{"formula": "HfCrP", "case": "(001)-oriented slab, about 8 Å thick", "xc": "DFT-r2SCAN", "remark": "doubtful", "WF [eV]": 4.04}
{"formula": "ScZrN2", "sg": "R-3m", "xc": "r2SCAN+D3(BJ)-ATM", "density of states within about 0.4 eV of the Fermi energy [states/eV per atom]": 0.223}
{"formula": "Zr4SnC2Se", "sg": "P-6m2", "xc": "HSE03", "density of states within about 0.2 eV of the Fermi energy [states/eV per atom]": 0.327}
{"formula": "Ge10Si3C3", "sg": "P3m1", "xc": "DFT-PBEsol", "density of states within about 0.4 eV of the Fermi energy [states/eV per atom]": 0.184}
{"formula": "TiCrC2", "sg": "P63/mmc", "case": "Si substituting for C, 1 in 16", "xc": "DFT-HSE06", "density of states within about 0.4 eV of the Fermi energy [states/eV per atom]": 0.201}
{"formula": "ZrNi2Zn3", "sg": "P6/mmm", "xc": "DFT (LDA)", "density of states within about 0.4 eV of the Fermi energy [states/eV per atom]": 0.591}
{"formula": "Sc2SbBi", "sg": "R-3m", "case": "neutral vacant scandium site (Vac_Sc), 28-atom cell", "xc": "DFT-HSE06", "density of states within about 0.4 eV of the Fermi energy [states/eV per atom]": 0.239}
{"formula": "MgCd4Zn3O8", "sg": "P3m1", "case": "neutral Zn vacancy (site 1 of 3), 48-atom cell", "xc": "DFT-r2SCAN", "average outward displacement of the defect's nearest neighbors [Å]": 0.257, "maximum host-atom displacement [Å]": 0.279}
{"formula": "Fe4Co4PtNi", "sg": "Amm2", "case": "(010)-oriented surface, 7.2 Å film", "xc": "DFT-PBEsol", "density of states within about 0.2 eV of the Fermi energy [states/eV per atom]": 1.149, "spin polarization P close to the Fermi level [%]": -61.87, "highest spin magnetic moment among all atomic sites [μB]": 2.959}
{"formula": "TaN", "sg": "P-62m", "case": "Cr substituting for Ta (6-fold site), 16.7% Cr", "xc": "DFT-PBEsol", "density of states within about 0.4 eV of the Fermi energy [states/eV per atom]": 0.339, "spin polarization P close to the Fermi level [%]": 47.50, "total spin moment per cell [μB]": 1.022, "highest spin magnetic moment among all atomic sites [μB]": 1.052}
{"formula": "EuPd3", "sg": "Pm-3m", "case": "(111)-oriented surface, 7.1 Å film", "xc": "DFT-PBEsol", "spin polarization P close to the Fermi level [%]": 79.94, "highest spin magnetic moment among all atomic sites [μB]": 6.617}
{"formula": "Pd7Cu3", "sg": "C2/m", "case": "neutral Pd vacancy (site 1 of 4), 30-atom cell", "xc": "r2SCAN+D3(BJ)", "density of states within about 0.4 eV of the Fermi energy [states/eV per atom]": 0.968}
{"formula": "rhombohedral lithium niobate", "sg": "R3c", "case": "substitutional bismuth on the lithium site (Bi_Li), 1 in 8", "xc": "DFT-PBEsol", "substitutional energy [eV]": 5.09}
{"formula": "Ag2HgGeS2Se2", "sg": "Fmm2", "case": "(110)-oriented surface, 8.6 Å film", "xc": "DFT-r2SCAN", "surface energy per unit area [J m⁻²]": 0.49}
{"formula": "Cu2ZnSiSTe3", "sg": "Cm", "xc": "evGW@r2SCAN", "calculated largest gap near EF [eV]": 0.854, "calculated highest occupied to lowest unoccupied eigenvalue gap [eV]": 0.854}
{"formula": "LaAuZn2Ge", "sg": "I4mm", "xc": "DFT-PBEsol", "formation energy [eV per atom]": -0.60}